DFT results

* TiPS3 (R-3), +2% biaxial strain in the (0001) plane: PBE+D3(BJ) lattice constant a 5.979 Å, c-axis lattice parameter 17.92 Å, density ρ 3.143 g/cm^3, mean NN distance 2.160 Å, smallest first-neighbour distance of phosphorus 2.076 Å, maximum first-shell bond length around phosphorus 2.205 Å
* ZrReS2Te2 (P-6m2), 1.5 GPa: r2SCAN+D3(BJ) lattice constant a 3.373 Å, c-axis lattice parameter 13.40 Å, density ρ 7.504 g/cm^3, mean NN distance 2.662 Å, smallest first-neighbour distance of sulfur 2.406 Å, maximum first-shell bond length around sulfur 2.406 Å
* W2Mo2S7Se (Pm), (001) plane strained biaxially by -1.5%, remaining dimensions unchanged: DFT-LDA theoretical lowest direct bandgap 1.304 eV
* wurtzite LiF (P63mc), +1% biaxial strain in the (0001) plane: GW (G0W0 from PBE) theoretical lowest direct bandgap 11.91 eV [measured: unstrained LiF (NaCl structure, Fm-3m): band gap 13.6 eV]
* HfZr3O8 (P-4m2): HSE06@PBE theoretical electronic band gap 6.16 eV
* YSc2InN4 (I4/mmm), [110], [001] shear strain component = +6.75%: PET-MAD-S 1.6+D3(BJ) (machine-learned potential) min. optical phonon freq. at Γ (imag. as negative) 154.2 cm-1
* CdZn5O6 (Pmm2), +2.4% biaxial strain in the (001) plane: DFT (PBE) maximum first-shell bond length around zinc 2.027 Å, ε⊥ (normal to the (001) plane) -3.841 %
* MnCoPtNi (Pmm2), (100) in-plane biaxial strain of -0.5%: TPSS theoretical electronic band gap 0.00 eV